rev-vdW-DF2 predicts that Ti-substituted hexagonal MoSi2(10-11) (one Mo site, 4.6 Å below the Si-terminated surface) has a r(Ti–nearest Mo) of 3.14 angstrom.